Calculated properties

* LaSn2BiO6 (R-3), +1% uniaxial strain along [11-20]: DFT-r2SCAN electron effective mass m* 0.83 m_0
* Mg4SeSTe2 (Aem2): optPBE-vdW electron effective mass m* 0.20 m_0